compound  case  method  remark  C_Q(⁷¹Ga) [MHz]
low-density amorphous structure of InGaZnO4 at 5.24 grams per cubic centimetre  Ga atom (bonded to 4 O; 2.79 Å from the defect) at an O vacancy holding one H (charge -1; as H on metal; the missing O was bonded to 2 In and 2 Zn; nearest metals In at 1.7 Å, Zn at 1.8 Å, In at 2.1 Å, Zn at 2.3 Å and Ga at 3.4 Å)  HSE06 on r²SCAN geometries  such values missed their lab check; a learned potential made the glass; it may ionize in a larger cell; metals trap two of the electrons, and in HSE06 such forms are almost never as stable as charge +1  15.8